Calculated properties

According to the study of adsorption in HSE06 (starting from r2SCAN's structures), the A-La2O3 (01-11) surface has an adsorption energy E_ads of F at the HSE06 level of 0.53 eV.

According to the study of adsorption in HSE06 (starting from r2SCAN's structures), the BaCaO6Zr2 (100) surface (space group #44) has an adsorption energy E_ads of F at the HSE06 level of 0.44 eV.

At the the study of adsorption in HSE06 (starting from r2SCAN's structures) level, the rock-salt OSr (100) surface shows an adsorption energy E_ads of F at the HSE06 level of 0.95 eV.

According to the study of adsorption in HSE06 (starting from r2SCAN's structures), the La2O5Zr (101) surface (space group #62) has an adsorption energy E_ads of F at the HSE06 level of 0.83 eV.

At the the study of adsorption in HSE06 (starting from r2SCAN's structures) level, the (100) surface of SrCa3Hf4O12 (space group Pm) (slab: large) (remark: on one of two sides that nearly tie) shows an adsorption energy E_ads of F at the HSE06 level of 0.686 eV.

At the the study of adsorption in HSE06 (starting from r2SCAN's structures) level, the CaO4Sr3 (201) surface (space group #65) shows an adsorption energy E_ads of F at the HSE06 level of 0.78 eV.

At the the study of adsorption in HSE06 (starting from r2SCAN's structures) level, the CaO5Sr4 (10-110) surface (space group #166) shows an adsorption energy E_ads of F at the HSE06 level of 0.851 eV.

According to the study of adsorption in HSE06 (starting from r2SCAN's structures), the (010) surface of Sr3Hf2O7 (space group Ccce) (slab: large) has an adsorption energy E_ads of F at the HSE06 level of 0.889 eV.

At the the study of adsorption in HSE06 (starting from r2SCAN's structures) level, the orthorhombic perovskite CaHfO3 (001) surface shows an adsorption energy E_ads of F at the HSE06 level of 0.48 eV.

At the the study of adsorption in HSE06 (starting from r2SCAN's structures) level, the Ca3O4Sr (31-1) surface (space group #12) shows an adsorption energy E_ads of F at the HSE06 level of 0.975 eV.

At the the study of adsorption in HSE06 (starting from r2SCAN's structures) level, the (011) surface of BaCaO2 (space group Pnma) shows an adsorption energy E_ads of F at the HSE06 level of -0.423 eV.